Q: What does r²SCAN with spin–orbit coupling + a Boltzmann size-effect model give for tungsten aluminum boride MAB phase (single-crystalline, specularity parameter p = 0, average over crystal orientations) (remark: not checked against measurements; its bulk resistivity comes from a calculation that missed its lab check)?
A: The square-wire resistivity at 295 K (5 nm wide) is 113 μΩ cm, the square-wire resistivity at 295 K (10 nm wide) is 74.5 μΩ cm, the square-wire resistivity at 295 K (20 nm wide) is 54.7 μΩ cm and the square-wire resistivity at 295 K (50 nm wide) is 42.9 μΩ cm.

Q: What does r²SCAN + a Boltzmann size-effect model give for CrB-type scandium monosilicide ((101) single crystal, transport along [101̄], fully diffuse surface scattering (p = 0)) (remark: not checked against measurements; its bulk resistivity comes from a calculation that missed its lab check)?
A: The square-wire resistivity at 295 K (5 nm wide) is 80.8 μΩ cm, the square-wire resistivity at 295 K (10 nm wide) is 55.7 μΩ cm and the square-wire resistivity at 295 K (20 nm wide) is 42.6 μΩ cm.

Task: estimate the RPBE + a Boltzmann size-effect model result for ThCr2Si2-type ScCo₂Si₂ (single-crystalline, specularity parameter p = 0, average over crystal orientations) (remark: not checked against measurements; its bulk resistivity comes from a calculation that missed its lab check).
Answer: square-wire resistivity at 295 K (5 nm wide) 51.5 μΩ cm, square-wire resistivity at 295 K (10 nm wide) 35.4 μΩ cm, square-wire resistivity at 295 K (20 nm wide) 27.2 μΩ cm and square-wire resistivity at 295 K (50 nm wide) 22.5 μΩ cm

Q: What does r²SCAN + a Boltzmann size-effect model give for C54 titanium digermanide ((111) top surface, in-plane current perpendicular to [11̄0], single crystal, fully diffuse surfaces, axes chosen so that a < b < c) (remark: not checked against measurements; its bulk resistivity comes from a calculation that missed its lab check)?
A: The square-wire resistivity at 295 K (5 nm wide) is 39.6 μΩ cm, the square-wire resistivity at 295 K (10 nm wide) is 26.6 μΩ cm and the square-wire resistivity at 295 K (20 nm wide) is 19.9 μΩ cm.

Task: estimate the r²SCAN with spin–orbit coupling + a Boltzmann size-effect model result for half-Heusler MgPdSb (single-crystalline, specularity parameter p = 0, average over crystal orientations) (remark: not checked against measurements; its bulk resistivity comes from a calculation that missed its lab check).
Answer: square-wire resistivity at 295 K (5 nm wide) 34.4 μΩ cm, square-wire resistivity at 295 K (10 nm wide) 22.5 μΩ cm, square-wire resistivity at 295 K (20 nm wide) 16.5 μΩ cm and square-wire resistivity at 295 K (50 nm wide) 13.0 μΩ cm

Task: estimate the r²SCAN + a Boltzmann size-effect model result for Ru2NbAl [Fm-3m] ((001) top surface, current in that plane and perpendicular to [110], single crystal with fully diffuse surfaces) (remark: not checked against measurements; its bulk resistivity comes from a calculation that missed its lab check; it has a gap in HSE06, so may be no metal).
Answer: square-wire resistivity at 295 K (5 nm wide) 524 μΩ cm, square-wire resistivity at 295 K (10 nm wide) 289 μΩ cm and square-wire resistivity at 295 K (20 nm wide) 170 μΩ cm

Q: What does r²SCAN + a Boltzmann size-effect model give for fluorite-type AuGa₂ (single-crystalline, (001) top surface, in-plane current with I ⟂ [110], specularity parameter p = 0 at all surfaces) (remark: not checked against measurements; its bulk resistivity comes from a calculation that missed its lab check)?
A: The square-wire resistivity at 295 K (5 nm wide) is 33.0 μΩ cm, the square-wire resistivity at 295 K (10 nm wide) is 21.2 μΩ cm and the square-wire resistivity at 295 K (20 nm wide) is 15.4 μΩ cm.

Q: What does r²SCAN + a Boltzmann size-effect model give for Ca₂Pd₃Ge [R3̄m] ((112̄0) single crystal, transport along [11̄01̄], fully diffuse surface scattering (p = 0)) (remark: not checked against measurements; its bulk resistivity comes from a calculation that missed its lab check)?
A: The square-wire resistivity at 295 K (5 nm wide) is 43.8 μΩ cm, the square-wire resistivity at 295 K (10 nm wide) is 28.2 μΩ cm and the square-wire resistivity at 295 K (20 nm wide) is 20.2 μΩ cm.

Q: What does r²SCAN + a Boltzmann size-effect model give for Pd₂Be [I4/mmm] (single-crystalline, (101) top surface, in-plane current with I ⟂ [010], specularity parameter p = 0 at all surfaces) (remark: not checked against measurements; its bulk resistivity comes from a calculation that missed its lab check)?
A: The square-wire resistivity at 295 K (5 nm wide) is 26.4 μΩ cm, the square-wire resistivity at 295 K (10 nm wide) is 15.5 μΩ cm and the square-wire resistivity at 295 K (20 nm wide) is 9.97 μΩ cm.

Task: estimate the r²SCAN + a Boltzmann size-effect model result for D011 Al₃Ni (single-crystalline, (010) top surface, in-plane current with I ⟂ [001], specularity parameter p = 0 at all surfaces) (remark: not checked against measurements; its bulk resistivity comes from a calculation that missed its lab check).
Answer: square-wire resistivity at 295 K (5 nm wide) 52.2 μΩ cm, square-wire resistivity at 295 K (10 nm wide) 32.7 μΩ cm and square-wire resistivity at 295 K (20 nm wide) 23.0 μΩ cm